DFT results

Cleavage fracture on (110) planes in magnesium monoxide (MgO) (No. 225) (stepped cleavage surface, 4.20 Å × 5.93 Å surface cell) was studied in HSE06 on r2SCAN geometries (remark: not checked against measurements), where its relaxed work of separation W_sep for the lowest-energy structure found with r2SCAN (both surfaces combined) equals 3.43 J/m².
Within r2SCAN+rVV10, the reaction SiCl2(g) → SiCl2* (addition to dangling bonds; the Si atom bridges the two sites) at two bonded surface atoms (bare Si and bare C) on otherwise H-covered 4H-SiC(11-20) (1.07 nm² cell) is found to have a d(Si-Si) of the new bond, product of 2.26 angstrom and a r(Si-C), bond formed, in the product geometry of 1.91 angstrom.
the 180° polarization domain wall on (101̄0) in wurtzite-structure Al₀.₈₃₃Sc₀.₀₈₃Y₀.₀₈₃N (IDB* (zigzag) domain wall, one random supercell of 216 sites, no configurational averaging) was studied in HSE06 on r2SCAN+rVV10 geometries (remark: not checked against measurements), where its DW energy equals 185 mJ/m² and its mean areal energy barrier for flat-wall motion over one step equals 485 mJ/m².
An O atom (neighbours Zn at 1.90 Å (which has 4 O), In at 2.07 Å (4 O), In at 2.15 Å (5 O); 2.91 Å from the defect) at an O vacancy holding two H (charge 0; as two H on metals; the missing O was bonded to 2 In and 1 Ga; nearest metals Ga at 1.9 Å, In at 2.3 Å, In at 2.3 Å, In at 3.5 Å and Zn at 4.0 Å) in low-density amorphous InGaZnO₄ (4.75 g/cm³) was studied in DFT-r2SCAN (remark: not checked against measurements; a learned potential made the glass; with the core hole its sign may differ), where its O 1s binding energy shift in the initial-state approximation, relative to the O mean in the pristine film equals -0.11 eV and its ΔE_B(O 1s, initial state) with respect to the same site in the defect-free cell equals 0.35 eV.
the gas-phase reaction HfCp2Cl2 + HOSiH2OSiH2OH → Hf(OSiH2OSiH2OH)Cp2Cl + HCl (second reactant: a molecular model of a pair of neighbouring silanols; surface modeled: silica) was studied in ωB97M-V//ωB97X-D3(BJ), where its Eckart tunneling correction factor for the highest transition state at 100 °C equals 1, its Eckart tunneling correction factor for the highest transition state at 200 °C equals 1, its Eckart tunneling correction factor for the highest transition state at 300 °C equals 1 and its Eckart tunneling correction factor for the highest transition state at 400 °C equals 1.
SiMe3Cl adsorbed on β-Si3N4(0001) with 6.0 F and 6.0 NH per nm² (intact molecule, surface coverage 0.67 nm^-2) was studied in CCSD(T)-corrected RPA+rSE//r2SCAN+rVV10 (remark: not checked against measurements), where its adsorption energy E_ads (negative = exothermic) equals -0.39 eV.
Within DFT-r2SCAN, an Ru atom dissolved interstitially in amorphous Zn₂SiO₄ (q = +4, ensemble mean over amorphous models, lowest-energy site in each) (remark: a learned potential made the glass) is found to have a Bader charge of Ru of 1.92 e and a net magnetic moment (spin) of 2 μ_B.
An O atom (neighbours Zn at 1.97 Å (which has 4 O), Ga at 1.99 Å (3 O), Ga at 2.01 Å (4 O), Zn at 2.11 Å (4 O); 4.8 Å from the defect) at an O vacancy holding one H (charge 0; as H on metal; the missing O was bonded to 2 Ga and 1 Zn; nearest metals Ga at 1.8 Å, Zn at 2.0 Å, Ga at 2.9 Å, Zn at 3.0 Å and Zn at 3.1 Å) in amorphous gallium-zinc oxide (1:1 Ga:Zn) was studied in LAK on r2SCAN geometries (remark: not checked against measurements; a learned potential made the glass; this form is never the stable one in HSE06), where its ¹⁷O isotropic hyperfine coupling constant equals -73.3 MHz, its smallest-magnitude principal value of the ¹⁷O hyperfine tensor equals -62.1 MHz, its intermediate-magnitude principal component of the oxygen-17 hyperfine interaction equals -62.6 MHz and its largest-magnitude principal value of the ¹⁷O hyperfine tensor equals -95.1 MHz.
Within DFT-r2SCAN, amorphous 1:1:4 indium-gallium-zinc oxide (defect-free) (remark: such values missed their lab check, which had only other elements; a learned potential made the glass) is found to have a ¹¹⁵In C_Q magnitude averaged over sites and over 4 quenched models of 200 MHz, a mean ¹¹⁵In NQCC magnitude (C_Q, lowest of 4 quenched configurations) of 188 MHz, a mean absolute ¹¹⁵In quadrupolar coupling constant C_Q (maximum of 4 quenched samples) of 214 MHz and a scatter (1σ) of the mean size of the quadrupole coupling C_Q of ¹¹⁵In (over 4 quenched samples) of 11 MHz.
Within LDA + Landauer transport, Mn at the Σ11 STGB (boundary plane (113), tilt axis [11̄0]) in fcc Ir (solute in place of Ir, solute density per area 8.16 nm⁻²) (remark: the same calculation in r2SCAN missed its lab check on pure metals' clean boundaries; what a magnetic solute adds depends strongly on the functional; may not be converged) is found to have a solute-induced increase in specific grain boundary resistance of 0.204 fΩ m², a resistance-area product of 0.480 fΩ m², an average probability of electron reflection of 49.7 % and a G/A (Landauer) of 1.035 ×10¹⁵ S/m².
Ru adatom on free-standing graphene with a divacancy was studied in HSE06+rVV10 on r2SCAN+rVV10 geometries (remark: the same calculation in r2SCAN+rVV10 missed its lab check), where its E_sheet + E_free atom − E_sheet+atom at the most stable site equals 7.45 eV, its energy of the transition state for crossing the sheet, with the free atom as zero equals -6.09 eV, its energy of the lowest-energy site referenced to the adatom on the pristine sheet equals -6.09 eV and its relative energy of the pass-through transition state (zero: adatom on pristine sheet) equals -4.73 eV.
polar orthorhombic (Pca21) HfO2 ((011) film at +2% biaxial strain) was studied in r2SCAN+rVV10, where its average Born effective charge of Hf equals 5.20 e and its average Born effective charge of O equals -2.60 e.
the gas-phase dissociative electron attachment e⁻ + MgMe2 → MgMe + CH3⁻ was studied in PBE0-D3(BJ)//ωB97X-D3(BJ) (remark: not checked against measurements), where its 0 K thermochemical limit for the reaction equals 2.63 eV.
Within DD-r2SCAN, C in an interstitial position in monoclinic zirconium(IV) oxide (No. 14) (in the lowest-lying minimum on its diffusion path) (remark: not checked against measurements) is found to have a lowest principal value of the elastic dipole tensor for q = -2, E_F = E_VBM (positive = expansive) of 7.4 eV, a median eigenvalue of P_ij for q = -2 and E_F = E_v (positive = lattice expansion) of 12.4 eV and an elastic dipole tensor, max. principal value (q = -2, E_F at VBM, > 0 for expansion) of 21.0 eV.
A Ga antisite on the N site in hexagonal gallium mononitride (most stable configuration of each charge state) was studied in DD-r2SCAN (remark: not checked against measurements), where its defect relaxation volume for q = 0 equals 18.1 Å³, its formation energy sensitivity to equibiaxial tensile strain in the (001) plane for the defect with charge 0, ∂E_form/∂ε equals -251 meV/% and its formation energy change per unit tensile strain under [100] uniaxial stress, defect charge 0 equals -84 meV/%.
Within ωB97M-V without VV10//ωB97X-D3(BJ), gaseous AlH3(NEtMe2) (name: (ethyldimethylamine)trihydridoaluminium (DMEAA)) is found to have a permanent dipole moment of 5.30 D.
Within DFT (LDA), Hf₀.₅Zr₀.₅O₂ (polar orthorhombic Pca2₁) doped with Mg on 3.12% of the cation sublattice and charge-balanced by vacancies on 1.56% of O sites (biaxially strained (-2%) (001) film, one Zr₁₆Hf₁₅MgO₆₃ special quasi-random supercell, monodomain state, direction 1 the long axis and direction 3 the polar axis, with P measured from fluorite) (remark: not checked against measurements; functionals disagree widely) is found to have an effective piezoelectric coefficient d33,f of a clamped film along the film normal of -1.90 pm/V.
An ordered alloy with indium at a site fraction x = 1/8 on the aluminum sublattice of aluminium nitride (AlN) (No. 186) (wurtzite, charge-neutral Al₇InN₈ supercell, space group P3m1, (101̄0)[1̄21̄0] shear, other stress components relaxed) was studied in RPBE, where its shear stress based on instantaneous area at a shear strain γ of 1.4% equals 1.51 GPa, its shear stress based on instantaneous area at a shear strain γ of 3.5% equals 3.73 GPa, its shear stress based on instantaneous area at a shear strain γ of 7% equals 7.26 GPa, its shear stress based on instantaneous area at a shear strain γ of 10.5% equals 10.4 GPa, its shear stress based on instantaneous area at a shear strain γ of 14% equals 13.0 GPa and its shear stress based on instantaneous area at a shear strain γ of 17.5% equals 15.0 GPa.
H2O2 adsorbed on bare RuAl(110) (coverage 1.00 per nm², reacted: split into 2 × OH (on Al and Ru), 1 O-O bond opened) was studied in r2SCAN+rVV10 (remark: this method missed its lab check; other products may be lower), where its reaction energy for chemisorption from the gas, with reaction at the surface (negative = exothermic) equals -5.42 eV.
the reaction Hf(NH3)CpCl2* → Hf(NH3)CpCl* + Cl* on Hf/N-terminated HfN(100) was studied in harmonic transition-state theory on RPBE//rev-vdW-DF2 (remark: the program warned about an electronic state), where its log10 of the forward rate constant in s⁻¹ at 200 °C equals 9.7, its log10 of the forward rate constant in s⁻¹ at 300 °C equals 10.3, its log10 of the forward rate constant in s⁻¹ at 400 °C equals 10.7 and its log10 of the reverse rate constant in s⁻¹ at 300 °C, per site at unit coverages equals 6.5.
TaGe2 (P6222) (r2SCAN structure) was studied in PBEsol + Boltzmann transport with a constant mean free path (remark: the same calculation in r2SCAN missed its lab check), where its ordinary Hall effect (OHE) coefficient in a weak a-axis magnetic field at 295 K (negative for electrons) equals 3.79 ×10⁻¹⁰ m³/C, its ordinary Hall resistivity per unit field ρ_H/B at 295 K for weak B along c (negative for electron-like conduction) equals 4.18 ×10⁻¹⁰ m³/C and its orientationally averaged weak-field ordinary Hall coefficient at 295 K equals 3.92 ×10⁻¹⁰ m³/C.
the aqueous oxidation of the Si-H bond of SiH(SiH3)2-H (a cluster model of silicon) by HOCl (3 further explicit waters, etchant at 1 mol/L, one-step oxidation) was studied in PBE0-D3(BJ)/SMD//B3LYP-D4 (remark: this method missed its lab check; B3LYP-D4 and ωB97M-V disagree, so the saddle may be misplaced), where its ΔG‡ at 25 °C (maximum rise in G from the reactants or any prior minimum) equals 114.1 kJ mol⁻¹ and its log10 k (Eyring, per bond, k in s⁻¹, 25 °C, 1 M etchant) equals -7.2.
Tricarbonyl(cycloheptatriene)molybdenum adsorbed on a full inhibitor layer of (dimethylamino)trimethylsilane (bound by SiMe3(NMe2) + H* → SiC3H9* + C2H7N; 2.7 per nm²) on amorphous Al₂O₃ surface bearing 7.2 OH groups per nm² (A = 1.11 nm² per cell) was studied in HSE06-D3(BJ)//r2SCAN+rVV10 (remark: not checked against measurements; one patch of a glass that a learned potential made; the slab has a lower form), where its molecular ΔE_ads (negative for binding) equals -0.87 eV.
Within harmonic transition-state theory on optB88-vdW//rev-vdW-DF2, the reaction Al(CH3)2I* → Al(CH3)I* + CH3* on Al-terminated Al3Ta(110) (remark: the same calculation in rev-vdW-DF2 missed its lab check on barriers; no saddle was found on the path) is found to have a log10 of the forward rate constant in s⁻¹ at 200 °C of 12.3, a log10 of the forward rate constant in s⁻¹ at 300 °C of 12.7, a log10 of the forward rate constant in s⁻¹ at 400 °C of 13.1, a log10 of the reverse rate constant in s⁻¹ at 300 °C, per site at unit coverages of 13.1 and a log10 of the reaction probability per gas-surface collision at 300 °C of 0.0.